First-principles data

[r2SCAN+rVV10] bare (110) face of tungsten, reaction MoOCl4 → MoOCl3* + Cl* at a full inhibitor layer of butanethiol (bound by BuSH → C4H9* + S* + ½ H2; 2.7 per nm²), less one molecule per cell,, A = 1.48 nm² per cell: transition-state Mo–Cl distance (reacting atoms) = 3.04 angstrom, transition-state Mo–W distance (reacting atoms) = 3.04 angstrom, transition-state Cl–W distance (reacting atoms) = 2.53 angstrom
[r2SCAN+rVV10] bare (110) face of molybdenum, reaction MoCl5 → MoCl4* + Cl* at a full inhibitor layer of methanesulfonic acid (bound by MeSO3H → CH3SO3* + ½ H2; 5.9 per nm²), A = 1.54 nm² per cell (remark: the inhibitors move aside, over an unknown barrier): shorter of the two reacting Mo-Cl distances at the TS = 2.72 angstrom, TS Mo···Cl distance, longer reacting contact = 3.06 angstrom
[r2SCAN+rVV10] bare (0001) face of ruthenium, reaction MoCl5 → MoCl4* + Cl* at a full inhibitor layer of bis(dimethylamino)dimethylsilane (bound by SiMe2(NMe2)2 → SiC6H17N2* + ½ H2; 1.9 per nm²), A = 1.57 nm² per cell (remark: an unconfirmed saddle; the inhibitors move aside, over an unknown barrier): transition-state Mo–Cl distance (reacting atoms) = 3.14 angstrom, transition-state Cl–Ru distance (reacting atoms) = 2.52 angstrom
[r2SCAN+rVV10] bare (111) face of platinum, reaction MoCl5 → MoCl4* + Cl* at a full inhibitor layer of acetic acid (bound by AcOH → C2H3O2* + ½ H2; 7.2 per nm²), A = 1.67 nm² per cell (remark: a surface atom is drawn up, over an unknown barrier; an inhibitor lifts off the surface, over an unknown barrier; an unconfirmed saddle; includes a rearrangement of the surface; the inhibitors move aside, over an unknown barrier): transition-state Mo–Cl distance (reacting atoms) = 3.12 angstrom, transition-state Mo–Pt distance (reacting atoms) = 3.83 angstrom, transition-state Cl–Pt distance (reacting atoms) = 3.61 angstrom
[r2SCAN+rVV10] clean (001) surface of C54-type TiSi2, reaction MoO2Cl2 → MoO2Cl* + Cl* at a full inhibitor layer of acetic acid (bound by AcOH → C2H3O2* + H*; 3.2 per nm²), less one molecule per cell,, A = 1.57 nm² per cell (remark: the slab has a lower form): transition-state Mo–Cl distance (reacting atoms) = 2.97 angstrom, transition-state Mo–Si distance (reacting atoms) = 2.52 angstrom, transition-state Cl–Si distance (reacting atoms) = 2.78 angstrom